Calculated properties

| formula | symmetry | case | functional | result | measured |
|---|---|---|---|---|---|
| ordered Cd0.2Zn0.8Se | I-4m2, no. 119 | - | GGA-PBE | a-axis length 4.106 Å; cell parameter along the c axis 29.25 Å; ρ 5.176 g/cc; mean nearest-neighbour distance 2.505 Å | - |
| Pd8Pb3Si (palladium lead silicide) | P-6m2, no. 187 | pressurized to 8 GPa | r²SCAN | a-axis length 4.472 Å; cell parameter along the c axis 11.36 Å; ρ 12.67 g/cc; mean nearest-neighbour distance 2.598 Å; minimum distance from Pb to its nearest neighbors 2.582 Å; longest Pb bond length in the first coordination shell 3.032 Å | - |
| MnFeNi intermetallic | P3m1, no. 156 | under uniaxial strain of -1.5% in the [0001] direction | GGA-PBEsol | a-axis length 2.434 Å; cell parameter along the c axis 5.889 Å; ρ 9.312 g/cc; mean nearest-neighbour distance 2.361 Å; minimum distance from Ni to its nearest neighbors 2.434 Å; longest Ni bond length in the first coordination shell 2.461 Å | - |
| Ag2CuSn | Pmm2 | -1.6% biaxial strain in the (001) plane | GGA-PBEsol | a-axis length 4.521 Å; unit-cell parameter b 5.805 Å; cell parameter along the c axis 5.081 Å; ρ 9.912 g/cc; mean nearest-neighbour distance 2.800 Å; minimum distance from Sn to its nearest neighbors 2.799 Å | - |
| RbNiInF6 (rubidium nickel indium fluoride) | Imma, no. 74 | - | PBE+U | a-axis length 7.476 Å; unit-cell parameter b 7.814 Å; cell parameter along the c axis 10.72 Å | - |
| ordered W0.25Mo0.75 | P4/mmm, no. 123 | - | GGA-PBEsol | a-axis length 3.137 Å; cell parameter along the c axis 6.276 Å; ρ 12.68 g/cc; mean nearest-neighbour distance 2.716 Å | - |
| rutile VO2 | - | - | GGA-PBEsol | a-axis length 4.540 Å; cell parameter along the c axis 2.806 Å; ρ 4.763 g/cc; mean nearest-neighbour distance 1.907 Å | a = 4.555, c = 2.851 Å (rutile), density = 4.65 g/cm³ (C4 (rutile type)) |
| LaCu4Ni | Cmmm | -3% biaxial strain in the (001) plane | GGA-PBEsol | a-axis length 4.919 Å; unit-cell parameter b 8.549 Å; cell parameter along the c axis 4.095 Å; ρ 8.714 g/cc; mean nearest-neighbour distance 2.530 Å; minimum distance from Cu to its nearest neighbors 2.459 Å | - |
| Ga5Al3N8 | P3m1 | -1% uniaxial strain along [1-100] | GGA-PBEsol | a-axis length 3.134 Å; cell parameter along the c axis 20.50 Å; ρ 5.124 g/cc; mean nearest-neighbour distance 1.913 Å; minimum distance from Al to its nearest neighbors 1.896 Å; longest Al bond length in the first coordination shell 1.910 Å | - |
| MgZn3O4 | P3m1 | -2.4% biaxial strain in the (0001) plane | GGA-PBEsol | a-axis length 3.173 Å; cell parameter along the c axis 21.23 Å; ρ 5.103 g/cc; mean nearest-neighbour distance 1.957 Å; minimum distance from O to its nearest neighbors 1.941 Å; longest O bond length in the first coordination shell 1.970 Å | - |
| defect chalcopyrite In2ZnSe4 | - | biaxially strained by +2% in the (001) plane | GGA-PBE | a-axis length 5.926 Å; cell parameter along the c axis 11.54 Å; ρ 5.006 g/cc; mean nearest-neighbour distance 2.552 Å; minimum distance from In to its nearest neighbors 2.640 Å; longest In bond length in the first coordination shell 2.650 Å | unstrained In2ZnSe4 (defect chalcopyrite, I-4): a = 5.711, c = 11.42 Å (298 K), density = 5.44 g/cm³ |
| Si3GeSn2 | Imm2 | +2% biaxial strain in the (001) plane | r²SCAN | a-axis length 4.182 Å; unit-cell parameter b 4.211 Å; cell parameter along the c axis 17.41 Å; ρ 4.272 g/cc; mean nearest-neighbour distance 2.503 Å; minimum distance from Sn to its nearest neighbors 2.591 Å | - |